compound, system, theory, remark, "segregation energy from its most stable form, which pushes one Ni off its site into an interstice, in bulk NiSi (negative if bound) (most stable site) [eV]"
(101) twin boundary of MnP-structure NiSi doped with O on an interstitial site, 1 solute atom per 1.01 nm², DFT-r2SCAN, not checked against measurements, -1.94